DFT results

| formula | case | theory | remark | isotropic ⁶⁷Zn hyperfine coupling constant [MHz] | ⁶⁷Zn HFC tensor principal value of least magnitude [MHz] | ⁶⁷Zn hyperfine principal value (intermediate in magnitude) [MHz] | ⁶⁷Zn hyperfine tensor eigenvalue of greatest magnitude [MHz] |
|---|---|---|---|---|---|---|---|
| low-density a-InGaZnO$_4$ model with ρ = 4.75 g·cm⁻³ | Zn atom (neighbours O at 1.89, 1.93, 2.03 and 2.04 Å; nearest metal In at 2.90 Å; 4.15 Å from the defect) at interstitial H (charge 0; as H on metal; nearest metals In at 2.3 Å, In at 2.5 Å, In at 2.6 Å, Ga at 2.7 Å and In at 2.8 Å) | r²SCAN | a learned potential made the glass; the structure isn't a minimum in HSE06; the isotropic part lacks core polarization; this form is never the stable one in HSE06 | 16.8 | 14.9 | 15.4 | 20.1 |
| non-crystalline In–Ga–Zn oxide with [In]:[Ga]:[Zn] = 1:1:2 | Zn atom (neighbours O at 1.84, 1.91 and 2.01 Å; nearest metal Zn at 2.90 Å; 1.96 Å from the defect) at an O vacancy (charge +1; the missing O was bonded to 2 In and 2 Zn; nearest metals Zn at 2.0 Å, In at 2.1 Å, In at 2.3 Å, Zn at 2.4 Å and In at 3.2 Å) | r²SCAN | not checked against measurements; a learned potential made the glass; the isotropic part lacks core polarization; this form is never the stable one in HSE06 | 23.5 | 16.2 | 21.3 | 33.2 |
| amorphous In-Zn oxide (In:Zn = 1:2) | Zn atom (neighbours O at 1.89, 1.93 and 1.97 Å; nearest metal Zn at 2.77 Å; 2.26 Å from the defect) at an O vacancy (charge +1; the missing O was bonded to 2 In and 2 Zn; nearest metals In at 2.0 Å, Zn at 2.3 Å, Zn at 2.5 Å, In at 2.7 Å and Zn at 3.2 Å) | r²SCAN | not checked against measurements; a learned potential made the glass; it may ionize in a larger cell; the isotropic part lacks core polarization; this form is never the stable one in HSE06 | 89.0 | 81.0 | 84.0 | 102 |
| amorphous indium zinc oxide with an atomic In:Zn ratio of 1:3 | Zn atom (neighbours O at 2.00, 2.01, 2.01 and 2.08 Å; H at 2.13 Å; nearest metal Zn at 2.91 Å; 2.13 Å from the defect) at interstitial H (charge 0; as H on metal; nearest metals Zn at 1.7 Å, Zn at 2.1 Å, Zn at 2.5 Å, Zn at 2.8 Å and Zn at 3.1 Å) | r²SCAN | a learned potential made the glass; the structure isn't a minimum in HSE06; the isotropic part lacks core polarization; this form is never the stable one in HSE06 | -17.7 | -12.7 | -18.7 | -21.6 |
| non-crystalline In–Ga–Zn oxide with [In]:[Ga]:[Zn] = 1:3:6 | Zn atom (neighbours O at 1.89 and 1.90 Å; H at 1.73 Å; nearest metal Zn at 2.83 Å; 1.73 Å from the defect) with the most spin in its sphere at an O vacancy holding one H (charge 0; as H on metal; the missing O was bonded to 1 Ga and 3 Zn; nearest metals Zn at 1.8 Å, Ga at 1.9 Å, Zn at 2.2 Å, Zn at 2.7 Å and Zn at 3.5 Å) | HSE06 on r2SCAN geometries | not checked against measurements; a learned potential made the glass; it may ionize in a larger cell; the isotropic part lacks core polarization; this form is never the stable one in HSE06 | 270 | 258 | 260 | 292 |
| amorphous gallium zinc oxide with an atomic Ga:Zn ratio of 1:5 | Zn atom (neighbours O at 1.88, 1.93 and 1.98 Å; H at 1.59 Å; nearest metal Ga at 2.97 Å; 1.59 Å from the defect) at interstitial H (charge 0; as H on metal; nearest metals Zn at 1.6 Å, Zn at 1.7 Å, Zn at 2.6 Å, Zn at 2.7 Å and Ga at 3.3 Å) | r²SCAN | a learned potential made the glass; the structure isn't a minimum in HSE06; the isotropic part lacks core polarization; this form is never the stable one in HSE06 | 13.4 | 2.5 | 7.3 | 30.3 |
| amorphous gallium zinc oxide with an atomic Ga:Zn ratio of 1:2 | Zn atom (neighbours O at 1.94, 1.94, 1.99 and 2.14 Å; nearest metal Ga at 2.80 Å; 3.04 Å from the defect) at an O vacancy holding one H (charge 0; as H on metal; the missing O was bonded to 1 Ga and 2 Zn; nearest metals Ga at 1.8 Å, Zn at 1.9 Å, Zn at 2.1 Å, Zn at 3.0 Å and Ga at 3.4 Å) | LAK on r2SCAN geometries | not checked against measurements; a learned potential made the glass; the isotropic part lacks core polarization; this form is never the stable one in HSE06 | 8.6 | 7.5 | 7.9 | 10.3 |
| amorphous In-Ga-Zn oxide (In:Ga:Zn = 3:1:2) | Zn atom (neighbours O at 1.93, 1.96, 1.96 and 2.01 Å; nearest metal In at 2.98 Å; 2.66 Å from the defect) at interstitial H (charge 0; as H on metal; nearest metals In at 2.4 Å, Zn at 2.7 Å, Zn at 2.8 Å, Zn at 3.0 Å and In at 3.1 Å) | HSE06 on r2SCAN geometries | a learned potential made the glass; the structure isn't a minimum in HSE06; the isotropic part lacks core polarization; this form is never the stable one in HSE06 | -6.6 | -5.9 | -6.7 | -7.2 |
| non-crystalline In–Ga–Zn oxide with [In]:[Ga]:[Zn] = 3:1:1 | Zn atom (neighbours O at 1.91, 1.94 and 2.04 Å; nearest metal In at 2.79 Å; 1.73 Å from the defect) at an O vacancy (charge +1; the missing O was bonded to 2 In and 2 Zn; nearest metals Zn at 1.7 Å, In at 2.1 Å, Zn at 2.3 Å, In at 2.4 Å and In at 3.8 Å) | HSE06 on r2SCAN geometries | not checked against measurements; a learned potential made the glass; it may ionize in a larger cell; the isotropic part lacks core polarization; this form is never the stable one in HSE06 | 171 | 160 | 163 | 189 |
| non-crystalline In–Ga–Zn oxide with [In]:[Ga]:[Zn] = 1:3:2 | Zn atom (neighbours O at 1.96, 1.96, 2.11 and 2.28 Å; nearest metal Zn at 2.74 Å; 1.66 Å from the defect) at an O vacancy (charge +1; the missing O was bonded to 1 In, 1 Ga and 1 Zn; nearest metals Zn at 1.7 Å, Ga at 1.9 Å, In at 2.6 Å, Ga at 3.0 Å and Ga at 3.0 Å) | LAK on r2SCAN geometries | not checked against measurements; a learned potential made the glass; the isotropic part lacks core polarization; this form is never the stable one in HSE06 | 135 | 128 | 131 | 147 |
| non-crystalline In–Ga–Zn oxide with [In]:[Ga]:[Zn] = 1:2:1 | Zn atom (neighbours O at 1.96, 2.00 and 2.09 Å; H at 1.64 Å; nearest metal Zn at 2.81 Å; 1.64 Å from the defect) at an O vacancy holding one H (charge 0; as H on metal; the missing O was bonded to 1 In and 2 Zn; nearest metals Zn at 1.8 Å, Zn at 1.8 Å, In at 2.6 Å, Ga at 3.3 Å and Ga at 3.7 Å) | HSE06 on r2SCAN geometries | not checked against measurements; a learned potential made the glass; the isotropic part lacks core polarization; this form is never the stable one in HSE06 | 42.5 | 40.8 | 41.0 | 45.6 |
| non-crystalline In–Ga–Zn oxide with [In]:[Ga]:[Zn] = 1:1:4 | Zn atom (neighbours O at 1.94, 1.94 and 1.95 Å; H at 1.72 Å; nearest metal Zn at 3.00 Å; 1.72 Å from the defect) at interstitial H (charge 0; as H on metal; nearest metals Zn at 1.7 Å, Zn at 1.8 Å, Ga at 3.1 Å, Ga at 3.2 Å and Zn at 3.7 Å) | HSE06 on r2SCAN geometries | a learned potential made the glass; the structure isn't a minimum in HSE06; the isotropic part lacks core polarization; this form is never the stable one in HSE06 | 9.4 | 1.9 | -3.5 | 29.6 |
| non-crystalline In–Ga–Zn oxide with [In]:[Ga]:[Zn] = 2:1:2 | Zn atom (neighbours O at 1.85, 1.91 and 2.10 Å; nearest metal Zn at 2.73 Å; 1.89 Å from the defect) at an O vacancy (charge +1; the missing O was bonded to 1 In and 3 Zn; nearest metals Zn at 1.6 Å, Zn at 1.9 Å, In at 2.5 Å, Zn at 3.2 Å and Zn at 3.5 Å) | LAK on r2SCAN geometries | not checked against measurements; a learned potential made the glass; the isotropic part lacks core polarization; this form is never the stable one in HSE06 | 141 | 130 | 135 | 159 |
| non-crystalline In–Ga–Zn oxide with [In]:[Ga]:[Zn] = 5:1:3 | Zn atom (neighbours O at 1.94, 2.01, 2.03 and 2.14 Å; nearest metal In at 2.71 Å; 2.43 Å from the defect) at an O vacancy holding one H (charge 0; as H on metal; the missing O was bonded to 2 In, 1 Ga and 1 Zn; nearest metals Ga at 2.0 Å, In at 2.1 Å, In at 2.2 Å, Zn at 2.4 Å and In at 3.4 Å) | HSE06 on r2SCAN geometries | not checked against measurements; a learned potential made the glass; the isotropic part lacks core polarization; this form is never the stable one in HSE06 | 57.5 | 48.9 | 50.7 | 72.9 |
| amorphous gallium zinc oxide with an atomic Ga:Zn ratio of 1:1 | Zn atom (neighbours O at 1.86, 1.92 and 1.96 Å; H at 1.77 Å; nearest metal Zn at 3.06 Å; 1.77 Å from the defect) at interstitial H (charge 0; as H on metal; nearest metals Zn at 1.8 Å, Zn at 1.9 Å, Zn at 3.0 Å, Ga at 3.2 Å and Zn at 3.3 Å) | HSE06 on r2SCAN geometries | a learned potential made the glass; the structure isn't a minimum in HSE06; the isotropic part lacks core polarization; this form is never the stable one in HSE06 | -40.2 | -17.9 | -47.8 | -54.9 |
| non-crystalline In–Ga–Zn oxide with [In]:[Ga]:[Zn] = 5:1:6 | Zn atom (neighbours O at 1.93, 1.98, 2.01, 2.22 and 2.37 Å; nearest metal Zn at 3.03 Å; 3.54 Å from the defect) at interstitial H (charge 0; as H on metal; nearest metals Zn at 1.6 Å, Zn at 1.8 Å, Zn at 2.4 Å, Zn at 3.2 Å and Zn at 3.3 Å) | LAK on r2SCAN geometries | a learned potential made the glass; the structure isn't a minimum in HSE06; the isotropic part lacks core polarization; this form is never the stable one in HSE06 | -10.7 | -8.4 | -10.8 | -12.9 |
| amorphous gallium zinc oxide with an atomic Ga:Zn ratio of 2:1 | Zn atom (neighbours O at 1.88, 1.90, 2.03 and 2.07 Å; nearest metal Zn at 2.86 Å; 2.54 Å from the defect) at an O vacancy (charge +1; the missing O was bonded to 2 Ga and 2 Zn; nearest metals Ga at 1.8 Å, Zn at 2.1 Å, Ga at 2.4 Å, Zn at 2.5 Å and Ga at 3.4 Å) | r²SCAN | not checked against measurements; a learned potential made the glass; the isotropic part lacks core polarization; this form is never the stable one in HSE06 | -9.4 | -8.6 | -9.0 | -10.7 |
| amorphous Ga-Zn oxide (Ga:Zn = 5:1) | Zn atom (neighbours O at 1.96, 1.97, 2.01 and 2.16 Å; nearest metal Zn at 2.86 Å; 5.07 Å from the defect) at an O vacancy holding two H (charge +1; as one H on metal and a hydroxyl; the missing O was bonded to 3 Ga; nearest metals Ga at 1.8 Å, Ga at 1.9 Å, Ga at 2.3 Å, Zn at 2.8 Å and Ga at 3.0 Å) | HSE06 on r2SCAN geometries | not checked against measurements; a learned potential made the glass; the isotropic part lacks core polarization; this form is never the stable one in HSE06 | 15.9 | 15.3 | 15.5 | 17.0 |
| non-crystalline In–Ga–Zn oxide with [In]:[Ga]:[Zn] = 4:2:3 | Zn atom (neighbours O at 1.87, 1.93 and 1.96 Å; nearest metal Zn at 2.85 Å; 2.19 Å from the defect) at an O vacancy (charge +1; the missing O was bonded to 1 In, 1 Ga and 2 Zn; nearest metals Ga at 1.9 Å, Zn at 2.2 Å, Zn at 2.2 Å, In at 2.9 Å and Ga at 3.2 Å) | HSE06 on r2SCAN geometries | not checked against measurements; a learned potential made the glass; the isotropic part lacks core polarization; this form is never the stable one in HSE06 | 18.0 | 12.0 | 15.3 | 26.7 |